Simulation summary

compound, symmetry, system, experiment, method, calculated Eg [eV]
Al2Ga4PSb5, "P3m1, no. 156", -, -, r2SCAN0, 1.03
YAlO3, Pnma, -1.2% uniaxial strain along [100], -, HSE06, 7.32
Cu2CdSiS2Se2, Fmm2, at 2 GPa, -, r2SCAN, 1.21
wurtzite beryllium telluride, -, -, BeTe (F-43m): band gap 2.8 eV (indirect), HSE06, 2.93
Cd7S6Se, R3m, -, -, PBEsol+U, 0.61
Ga4In2PSb5, "P3m1, no. 156", "(11-20) biaxial strain, ε = -2.4%", -, LAK, 0.00
AgLi3Pd4Zr4, "Imm2, no. 44", -, -, HSE06, 0.00
Al2InS3, "C2/m, no. 12", -, -, HSE06+D3(BJ), 2.17
AlGa3La2Zn4, "C222, no. 21", -, -, HSE06, 0.00
H2SeSr2, "P-3m1, no. 164", -, -, HSE06, 2.68
InMgNiRh, "Pmmm, no. 47", -, -, HSE06, 0.00
Cs2F6LiRb3, "C2, no. 5", -, -, HSE06, 6.77
B2GeMgN4, "I-42m, no. 121", +2.4% uniaxial deformation along [100], -, WC, 2.98
Ag4Al4O3S5, "P1, no. 1", -, -, evGW0@PBEsol, 2.02
La2MnCoSi6, Amm2, -, -, r2SCAN+SOC, 0.00
RuCuAl2, P63mc, -, -, HSE06, 0.00
Hg8Se5Te3, "P3m1, no. 156", same cell size and shape as Cd8Se5Te3, -, LDA, 0.00
La2Pd2GeAs, P-6m2, -, -, LAK, 0.00
Bi2SSb2SeTe4, "Cm, no. 8", -, -, M06-2X, 2.72
AuLaS2, "C2/m, no. 12", -, -, QSGW, 3.23
N3W2Zr, "R32, no. 155", same cell size and shape as TiW2N3, -, r2SCAN, 0.00
Ti2TaC3, Immm, -, -, HSE06, 0.00
AlB2PAs2, Imm2, "+2% uniaxial strain along [010], other dimensions held", -, HSE06, 1.40
AlInN2, "P3m1, no. 156", P = 2.5 GPa, "Al0.5In0.5N (alloy, wurtzite, P63mc): optical gap 2.56 eV (film, sputtered on sapphire, degenerate n-type 10^20-10^21 cm-3, Burstein-Moss shifted)", TASK, 1.96
cubic dicalcium stannide, -, -, Ca2Sn (Pnma): band gap 0.9 eV (298 K), HSE06, 1.05
CoNiCuAl2, P3m1, +3% shear strain between [0001] and [1-100], -, HSE06, 0.00
Mg4GeTe3S2, Cm, -, -, HSE12s, 0.60
Cd5SSe3Te, "P1, no. 1", -, -, HSE06, 1.51
PbPdS4, "C2/m, no. 12", -, -, HSE06+D3(BJ), 0.39
Pb3SnTe4, "P4/mmm, no. 123", -, -, WC+SOC, 0.00
perovskite potassium zinc fluoride, "Pm-3m, no. 221", P = 15 GPa, -, TASK, 6.50
monoclinic yttrium oxide, "C2/m, no. 12", -, Y2O3 (Ia-3): band gap 5.6 eV (approximate), DD-PBE0, 6.34